cubic Au3Nd3Sb4 (space group I-43d, #220)
functional: r²SCAN+rVV10
remark: without LO-TO splitting
highest zone-center phonon frequency: 163 cm-1

triclinic MnInB2O6 (space group P-1, #2)
functional: r²SCAN+U
remark: without LO-TO splitting
highest zone-center phonon frequency: 1289 cm-1

L12 Au3Cu
functional: r²SCAN
remark: without LO-TO splitting
highest zone-center phonon frequency: 157 cm-1

monoclinic MnLaTeO6 (space group C2/c, #15)
functional: r²SCAN+U
remark: without LO-TO splitting
highest zone-center phonon frequency: 737 cm-1

Sc3VO7 (space group C2221)
functional: r²SCAN
remark: has imaginary modes; without LO-TO splitting
highest zone-center phonon frequency: 899 cm-1

orthorhombic SnMnS3 (space group Pnma, #62)
functional: r²SCAN+rVV10
remark: without LO-TO splitting
highest zone-center phonon frequency: 342 cm-1

Zn4SeS3 (space group P-43m)
functional: r²SCAN
remark: without LO-TO splitting
highest zone-center phonon frequency: 312 cm-1

Mn3Ta2O8 (space group I41/a)
functional: r²SCAN+U
remark: without LO-TO splitting
highest zone-center phonon frequency: 875 cm-1